## TaMo3S4Se4 in P3m1
DFT-PBE results
density of states within about 0.4 eV of the Fermi level: 0.196 states/eV per atom

## AlBNP in Pmm2
DFT-PBEsol results
density of states within about 0.2 eV of the Fermi level: 0.164 states/eV per atom
mean Fermi velocity: 8.558 10⁵ m/s

## fluorite TiO2 in Fm-3m
revPBE results
calculated band gap: 1.18 eV
measured: TiO2 (anatase, I41/amd): band gap = 3.2 eV (bulk)

## NbMoS4 in R3m
PBE+D3(BJ) results
volume: 17.7 Å³/atom